Calculated properties

Task: estimate the DD-r2SCANH result for tetrafluorogermane in C2/c ((010) plane strained biaxially by +1%).
Answer: calculated smallest direct gap 13.19 eV

Q: What does HSE12s give for Te in P21?
A: The calculated smallest direct gap is 0.669 eV.
In the lab, Te (P3121) shows a band gap of 0.33 eV (0 K).